Simulation summary

[RPBE//r2SCAN+rVV10] α-cristobalite SiO2(101) with a single-silanol surface concentration of 4.9 × 10¹⁴ cm⁻², reaction O-W(NtBu)2(NMe2)* + NH3 → O-W(NtBu)2(NH2)* + HNMe2 (co-reactant's ligand exchange; following O-H* + W(NtBu)2(NMe2)2 → O-W(NtBu)2(NMe2)* + HNMe2; the grafted W is bonded to one O of the surface), simulation box cross-sectional area: 1.63 nm2 (remark: not checked against measurements): ΔE_ads of the pre-reaction complex (negative when bound) = -0.35 eV, reaction energy from separated reactants to separated products = 0.12 eV, E_rxn at the preferred site among those considered (non-interacting reactants to non-interacting products) = 0.00 eV, relative energy of the adsorbed product state before desorption (separated reactants = 0) = 0.91 eV, energy change on desorption of the product molecule (adsorbed → gas) = -0.79 eV
[rev-vdW-DF2//r2SCAN+rVV10] Si(100)-2×1 slab with the dangling bond of every dimer atom saturated by one H, reaction Si-H* + InCl3 → Si-InCl2* + HCl (ligand exchange on a hydrogen-ended surface), simulation box cross-sectional area: 1.18 nm2 (remark: not checked against measurements): ΔE_ads of the pre-reaction complex (negative when bound) = -0.69 eV
[r2SCAN+rVV10] F-Ge(100) surface (2×1, 1 F on each dimer atom), etch step (*Ge)2(*GeF)GeF + HF(g) → (*Ge)2GeF2 + *GeHF (HF breaking the Ge-Ge dimer bond), simulation box with 1.28 nm² in-plane area (remark: not checked against measurements): ΔE_ads prior to reaction (< 0 when bound) = -0.58 eV